DFT results

Task: estimate the PBE+D3(BJ) result for In8AlGaP6As4 (P1).
Answer: energy of mixing from In4GaP3As2 and In4AlP3As2 in the Cm structure 0.212 meV/atom